Task: estimate the vdW-DF3-opt2 result for Ag at the Sb position (site 3 of 3) in delta-Sb2Te (16.7% Ag-doped).
Answer: density of states N(E) averaged over approximately EF ± 0.4 eV 0.552 states/eV per atom

Q: What does HSE12 give for CsIBr2 (R-3m)?
A: The computed electronic band gap is 3.38 eV.

Q: What does SevenNet-l3i5 (machine-learned potential) give for the RuTa2Si2(0 0 1) surface (C2/m) (7.9 Å thick film)?
A: The specific surface energy is 2.15 J m⁻².

Q: What does GGA-PBEsol give for the (100) surface of TiNi2Al5 (I4/mmm) (7.8 Å film)?
A: The specific surface energy is 1.94 J m⁻².

Q: What does r²SCAN give for AlGa4La (Cmcm)?
A: The density of states N(E) averaged over approximately EF ± 0.4 eV is 0.410 states/eV per atom.

Task: estimate the MACE-MPA-0 (machine-learned potential) result for Sr2IrZn (R3m).
Answer: volume 32.9 Å3/atom

Task: estimate the optB86b-vdW result for ZnCdO2 (I-42d).
Answer: computed electronic gap between occupied and empty levels 0.026 eV

Task: estimate the GGA-PBEsol result for the Cu2YbLiP2(10-10) surface (P-3m1) (10.2 Å thick film).
Answer: WF 4.93 eV

Task: estimate the vdW-DF2 result for a neutral Zn vacancy (site 1 of 4) in Ca3LaZn8 (P3) (36-atom cell, from the pure elements) (remark: doubtful: it includes the strain energy of another functional's geometry).
Answer: formation energy 0.89 eV

Q: What does HSE give for the ZnHg2Cd2Te5(1 0 0) surface (I-4m2) (4.5 Å thick film)?
A: The ionization potential is 5.57 eV.

Task: estimate the SOGGA result for cubic ReO3 (Pm-3m).
Answer: density of states N(E) averaged over approximately EF ± 0.4 eV 0.214 states/eV per atom

Q: What does GGA-PBEsol give for the Pt3CoFe4(1 0 0) surface (I4/mmm) (3.8 Å thick film)?
A: The density of states N(E) averaged over approximately EF ± 0.2 eV is 1.164 states/eV per atom and the largest local magnetic moment (spin contribution) is 3.039 μ_B.

Q: What does r²SCAN+SOC give for Ti3HfP2 (I4mm) (remark: doubtful: it includes the strain energy of another functional's geometry)?
A: The enthalpy of formation is -1.17 eV atom⁻¹.

Q: What does r²SCAN+D3(BJ) give for a free-standing 2D crystal of CoNbTe2 (Cmce) (2-layer)?
A: The cleavage energy is 0.51 J m⁻².

Q: What does r²SCAN give for Cu at the Rh position in InCoRhHf (I-4m2) (1 out of 8)?
A: The substitution energy is 1.46 eV.

Task: estimate the MACE-MPA-0+D3(BJ) (machine-learned potential) result for Cu2LiCsBr4 (I222).
Answer: isotropic shear modulus μ (Hill approximation) 3.97 GPa, Young's modulus (Voigt–Reuss–Hill average) 10.70 GPa, Poisson's ratio (Hill) 0.347, longitudinal sound velocity vl (polycrystalline) 2.087 km/s, polycrystalline transverse sound velocity 1.011 km/s and ΘD (elastic) 107.3 K

Task: estimate the HSE result for the (11-20) surface of InAu2SbBi2 (R3m) (9.4 Å film) (remark: doubtful: it includes the strain energy of another functional's geometry).
Answer: specific surface energy 0.44 J m⁻²

Q: What does HSE give for Cu at the Fe position in FeIrCaGe2 (I-4m2) (1 out of 5)?
A: The density of states N(E) averaged over approximately EF ± 0.4 eV is 0.315 states/eV per atom, the spin polarisation of the electronic states near the Fermi level is 15.80 %, the net spin magnetic moment per cell is 12.41 μ_B and the largest local magnetic moment (spin contribution) is 3.193 μ_B.

Task: estimate the r²SCAN result for Pd10Au2InBi3 (Pmmm).
Answer: mixing energy relative to Pd5AuIn2 and Pd5AuBi2 in the I4/mmm structure -10.39 meV atom⁻¹

Task: estimate the GGA-PBEsol result for NbTaHf2N2 (P4mm).
Answer: volume 13.8 Å3/atom

Task: estimate the MACE-MPA-0 (machine-learned potential) result for a neutral O vacancy defect (next to 2 Sb) in YBa3Sb2O9 (P-3m1) (vs. pure elements, 30 atoms/cell).
Answer: formation energy 3.12 eV

Task: estimate the GGA-PBEsol result for the Ga2Zn2Pt2Sc(0001) surface (R-3m) (6.9 Å thick film).
Answer: specific surface energy 1.30 J m⁻²

Q: What does HSE give for the (100) surface of Fe2Pd3Ni (C2/m) (7.9 Å film)?
A: The density of states N(E) averaged over approximately EF ± 0.2 eV is 0.247 states/eV per atom, the spin polarisation of the electronic states near the Fermi level is -21.02 % and the largest local magnetic moment (spin contribution) is 3.527 μ_B.

Q: What does GGA-PBEsol give for Ag6Na4RbCsP4 (P2/m)?
A: The computed electronic band gap is 0.45 eV.

Task: estimate the r²SCAN+D3(BJ) result for a neutral P-on-Ga antisite (site 1 of 2) in InGa2AlP4 (Amm2) (32-atom cell) (remark: doubtful: the moment doesn't fit the electron count, so bands are partly filled on this k-mesh).
Answer: net spin magnetic moment per cell 0.666 μ_B and largest local magnetic moment (spin contribution) 0.135 μ_B

Q: What does TASK give for the IrNa2O4(0 0 1) surface (C2/m) (15.7 Å thick film)?
A: The density of states N(E) averaged over approximately EF ± 0.2 eV is 0.523 states/eV per atom, the spin polarisation of the electronic states near the Fermi level is 99.94 % and the largest local magnetic moment (spin contribution) is 0.520 μ_B.

Q: What does r²SCAN+rVV10 give for Pb at the Al position in Rh2O3(II)-type Al2O3 (1 out of 16) (remark: doubtful: the cell isn't fully relaxed)?
A: The substitution energy is 8.47 eV.

Task: estimate the SOGGA result for the AuRu4Sc5(1 0 1) surface (P4/mmm) (9.4 Å thick film).
Answer: density of states N(E) averaged over approximately EF ± 0.2 eV 0.799 states/eV per atom

Task: estimate the MVS result for the Sn4Ru(1 1 0) surface (Ccce) (10.9 Å thick film).
Answer: WF 4.46 eV

Q: What does PET-OMat-S (machine-learned potential) give for Co7Nb2 (C2/m) (remark: doubtful; without LO-TO splitting)?
A: The highest optical phonon frequency at Γ is 381 cm⁻¹.

Q: What does GGA-PBEsol give for Pb5SnS3Se3 (Cm)?
A: The power reflection coefficient at 589 nm is 55.71 %, the refractive index at 589 nm is 5.666, the imaginary part of the refractive index at 589 nm is 2.596, the refractive index at 193 nm is 1.024, the imaginary part of the refractive index at 193 nm is 1.439 and the photon energy at which the absorption coefficient reaches 10 μm⁻¹ is 1.111 eV.

Q: What does OFR2 give for a neutral Si vacancy defect in FeSi-type TcSi (32-site supercell, μ_Tc at the Tc-rich limit) (remark: doubtful: it includes the strain energy of another functional's geometry)?
A: The formation energy is 2.20 eV.